Within r²SCAN, Y8CoGa3 (P63mc) is found to have a mean net atomic charge of Y from Bader analysis of 1.29 e, a mean net atomic charge of Co from Bader analysis of -3.05 e and a mean net atomic charge of Ga from Bader analysis of -2.42 e.
Within r²SCAN+rVV10, C13H16FNO (P21) is found to have a mean net atomic charge of C from Bader analysis of 0.19 e, a mean net atomic charge of H from Bader analysis of 0.05 e, a mean net atomic charge of O from Bader analysis of -1.25 e, a mean net atomic charge of N from Bader analysis of -1.30 e and a mean net atomic charge of F from Bader analysis of -0.69 e.
Within r²SCAN+rVV10, C₁₆H₃₀CrO₄P₂ (P-1) is found to have a mean net atomic charge of Cr from Bader analysis of 1.09 e, a mean net atomic charge of H from Bader analysis of 0.02 e, a mean net atomic charge of C from Bader analysis of -0.01 e, a mean net atomic charge of P from Bader analysis of 1.68 e and a mean net atomic charge of O from Bader analysis of -1.23 e.
Within r²SCAN, GaF3 (Pm-3m) is found to have a mean net atomic charge of Ga from Bader analysis of 2.27 e and a mean net atomic charge of F from Bader analysis of -0.76 e.
C12H16O2 (P-1) was studied in r²SCAN+rVV10, where its mean net atomic charge of C from Bader analysis equals 0.16 e, its mean net atomic charge of H from Bader analysis equals 0.03 e and its mean net atomic charge of O from Bader analysis equals -1.22 e.
Within r²SCAN+rVV10, Na6HgTe4 (Imm2) is found to have a mean net atomic charge of Na from Bader analysis of 0.83 e, a mean net atomic charge of Hg from Bader analysis of 0.12 e and a mean net atomic charge of Te from Bader analysis of -1.28 e.
NiPdGa (P4/nmm) was studied in r²SCAN, where its mean net atomic charge of Ni from Bader analysis equals -0.14 e, its mean net atomic charge of Pd from Bader analysis equals -0.34 e and its mean net atomic charge of Ga from Bader analysis equals 0.48 e.
half-Heusler HfPtGe was studied in r²SCAN, where its mean net atomic charge of Hf from Bader analysis equals 1.87 e, its mean net atomic charge of Pt from Bader analysis equals -1.74 e and its mean net atomic charge of Ge from Bader analysis equals -0.13 e.
Hf₃Co₂Pd₂As₄ (Pm) was studied in r²SCAN, where its mean net atomic charge of Hf from Bader analysis equals 1.70 e, its mean net atomic charge of Co from Bader analysis equals -0.21 e, its mean net atomic charge of Pd from Bader analysis equals -0.52 e and its mean net atomic charge of As from Bader analysis equals -0.91 e.
Ca₄InSnP₂ (Amm2) was studied in r²SCAN+rVV10, where its mean net atomic charge of Ca from Bader analysis equals 1.40 e, its mean net atomic charge of In from Bader analysis equals -0.63 e, its mean net atomic charge of Sn from Bader analysis equals -0.99 e and its mean net atomic charge of P from Bader analysis equals -1.99 e.
Nb₂FeAu (P4/mmm) was studied in r²SCAN, where its mean net atomic charge of Nb from Bader analysis equals 0.80 e, its mean net atomic charge of Fe from Bader analysis equals -0.65 e and its mean net atomic charge of Au from Bader analysis equals -0.95 e.
Within r²SCAN, Ni15PdGe4 (P4/mmm) is found to have a mean net atomic charge of Ni from Bader analysis of -0.03 e, a mean net atomic charge of Pd from Bader analysis of -0.37 e and a mean net atomic charge of Ge from Bader analysis of 0.21 e.